First-principles data

We ran MN12-L on BiMg2PO6 (Cmcm) and found that its theoretical widest gap in the density of states around E_F is 4.203 eV and its theoretical electronic gap between occupied and empty levels is 4.203 eV.

We ran r²SCAN on Hg2Cu4SiGeS4Se4 (P1) and found that its average distance from Si to its 4 nearest neighbors is 2.232 Å.